Formula & Symmetry & experiment & Functional & Result \\
\hline
B2O3 & P61 & B2O3 (amorphous): density = 1.84 g/cm³ (commercial glass, from specific gravity); B2O3 (phase not stated): cohesive energy = 3145.7 kJ/mol (298 K, enthalpy of atomisation at 298.15 K) & r2SCAN meta-GGA & density 3.22 g/cm³; energy above competing phases 86 meV/atom; cohesive energy 6.64 eV/atom \\
Ca$_{2}$SrN & Imma & - & r2SCAN meta-GGA & density 2.54 g/cm³; energy above competing phases 223 meV/atom; cohesive energy 3.14 eV/atom \\
K$_{2}$CsP & P-3m1 & - & r2SCAN meta-GGA & density 2.61 g/cm³; energy above competing phases 1 meV/atom; cohesive energy 1.78 eV/atom \\
CuLu$_{2}$O$_{4}$ & Cmce & - & r2SCAN meta-GGA & density 9.47 g/cm³; cohesive energy 6.36 eV/atom \\